Calculated properties

π-GdBO3 [C2/c, #15], transition: Néel | r2SCAN fit to orders | paramagnetic Curie temperature θ_p by total-energy mapping of magnetic orders: -9 K